First-principles data

Calculations on Sn3N4 in I-43d, cubic with DFT (PBE) (remark: without LO-TO splitting) yield a top zone-centre optical mode of 681 1/cm.